Simulation summary

niobium(III) nitride (P-6m2, no. 187), niobium-site zinc, chemical-potential range limited by precipitation of the pure elements or by vacancies forming spontaneously, without other compounds as competing phases
functional: optB86b-vdW on r2SCAN geometries
remark: not checked against measurements
defect formation energy of dissolved Zn, Nb-rich chemical potentials, bulk Zn reference: 4.06 eV
defect formation energy of dissolved Zn, N-rich chemical potentials, bulk Zn reference: 1.39 eV

ferroelectric lithium metatantalate (R3c, no. 161), tantalum-site rhodium
functional: DD-RSH-CAM
emission bandwidth at room temperature for electron capture by a center of charge -1: 0.73 eV

cubic ZnS (F-43m) doped with In on 6.25% of the Zn sites (1.6×10²¹ cm⁻³), periodically repeated neutral dopants, lattice constants fixed at the undoped r2SCAN values, no SOC
functional: LAK on r2SCAN geometries
remark: not checked against measurements
calculated average energy above Ev of the dopant-induced gap band in the majority-spin channel: 2.68 eV
calculated bottom of the majority-spin impurity band in the band gap, measured from the valence band maximum: 2.38 eV
calculated highest energy of the dopant-induced gap band in the majority spin channel with respect to the VBM: 2.72 eV
occupancy of the majority-spin in-gap impurity band: 100 %
In site-projected character of the majority-spin impurity band (IB) within the bandgap: 43 %
fraction of the majority-spin in-gap impurity band localized on the nearest neighbors of In: 46 %

bare Ir(111) surface, ordered monolayer of the phosphonic acid C11H23O3P (R-PO(OH)2 → RPO3H* + ½ H2, R = undec-10-enyl), 3.93 × 10¹⁴ molecules/cm², 1 per cell
functional: rev-vdW-DF2
remark: this kind of calculation missed its lab check; such changes were mostly too negative
change in work function after coating (Δφ): -1.86 eV

polar orthorhombic (Pca21) Hf0.75Zr0.25O2 with Y on 12.5% of the cation sites and compensating vacancies on 3.12% of the O sites, stress-free, one quasi-random Hf21Zr7Y4O62 cell
functional: LDA
mean strain-clamped static permittivity, electronic plus ionic: 23.4
static dielectric constant along the long a axis at fixed strain: 20.2
static dielectric constant along b at fixed strain: 23.7
static dielectric constant along the polar c axis at fixed strain: 26.3

gallium mononitride, gallium-site boron complexed with gallium-site lithium, μ_tot(q = 0) = 0 μB, μ_tot(q = -1) = 1 μB
functional: DD-r2SCAN
remark: the same atoms are lower as another defect; a lower electronic state was found; the carrier changes its orbital on the way; one vibration describes it poorly; from an extrapolated curve; such barriers missed their lab check, and real ones can be far lower
Eb,n (classical, CC diagram, q = 0 before capture): 0.04 eV

(110) face of In0.5Ga0.5As with no preadsorbed species, etch step *InF + HF(g) → *InF-F + H (on 1 As) (HF splitting its H-F bond; once the site has reacted with 1 HF), cell area 1.46 nm²
functional: HSE06-D3(BJ)//r2SCAN+rVV10
remark: not checked against measurements; other bonds change too; the alloy is an ordered stand-in; the product isn't quite the equation's
reaction energy ΔEr (product relative to isolated reactants): -0.52 eV

elemental silicon (Fd-3m, no. 227), Re substituting for Si at the interstitial-type Frank partial, Burgers vector 1/3⟨111⟩, line along ⟨110⟩, fault plane (111), core structure: 5/7 ring, with every atom fourfold, one defect per 15.4 Å of line
functional: r2SCAN
remark: this method missed its lab check
binding energy to the dislocation (positive = attractive) at a Fermi level 0.16 eV above the VBM: 1.40 eV
binding energy to the dislocation (positive = attractive) at a Fermi level 0.42 eV above the VBM: 1.27 eV

a Si vacancy near the interface of SiO2 on relaxed Si0.25Ge0.75(001), 1.0 Å into the Si0.25Ge0.75 from interface 1, at a site bonded to 1 Ge + 1 O + 2 Si
functional: HISS
remark: one site in one model; one charge is only metastable; includes a wider rearrangement of the stack; its rebonding leaves an atom further out short of a bond; the same calculation in HSE06 missed its lab check
trap energy ET − EV for the +2/+1 transition, with respect to the Si0.25Ge0.75 valence band: -0.64 eV

copper (Fm-3m, no. 225), (111) cleavage through a layer of substitutional Al on Cu sites, 18.09 Al atoms/nm² (1 per primitive in-plane cell), charge-neutral supercell, cleaved between atomic layers 2.06 Å apart
functional: r2SCAN
unrelaxed W_sep at large separation: 2.524 J m⁻²

ZrSe2 under ZrSSe (Se-Zr-S from the bottom), AbC AcB-stacked bilayer, stacking written from the bottom layer up, anion sites capitalized, lattice mismatch fully accommodated by strain
functional: HSE06-D3(BJ) on r2SCAN+rVV10 geometries
remark: not checked against measurements
potential step (top vacuum minus bottom vacuum): 134.8 mV

beta-gallium sesquioxide (C2/m, no. 12), gallium-site potassium, charge +2, spin 2, on the Ga site with 4 O at a mean 1.84 Å, about C1 symmetry, nucleus: K with 5 O at 2.23 to 3.12 Å, part of the defect, 2.23 Å from the atom with the most spin
functional: HSE06
remark: a lower, rearranged state exists; the ground state is unsure; the isotropic part lacks core polarization
isotropic ³⁹K hyperfine coupling a: 12.4 MHz
anisotropic ³⁹K hyperfine constant b (A∥ = a + 2b): -1.32 MHz